compound; space group; functional; result
Y2Cu5Ga3; Ibam; r2SCAN meta-GGA; "shortest Cu–Ga bond length 2.37 Å; shortest Y–Cu bond length 3.05 Å"
Fr3Sb; P63/mmc; r2SCAN+rVV10; shortest Fr–Sb bond length 3.85 Å
RbAgCuBr6; Cm; r2SCAN+rVV10; "shortest Cu–Br bond length 2.35 Å; shortest Ag–Br bond length 2.50 Å; shortest Rb–Br bond length 3.52 Å"
Co2PaOsO8; Cmmm; r2SCAN+U; "shortest Os–O bond length 1.82 Å; shortest Co–O bond length 2.00 Å; shortest Pa–O bond length 2.01 Å"
Ba2Ru2Si2C; C2/m; r2SCAN meta-GGA; "shortest Ru–C bond length 1.87 Å; shortest Ru–Si bond length 2.38 Å; shortest Ba–C bond length 3.03 Å"
Fe3Co2; R-3m; r2SCAN meta-GGA; shortest Fe–Co bond length 2.43 Å
Zr3Rh2Si4; C2/m; r2SCAN meta-GGA; "shortest Rh–Si bond length 2.35 Å; shortest Zr–Si bond length 2.69 Å"
MgVPd4; P4/mmm; r2SCAN meta-GGA; "shortest V–Pd bond length 2.68 Å; shortest Mg–Pd bond length 2.71 Å"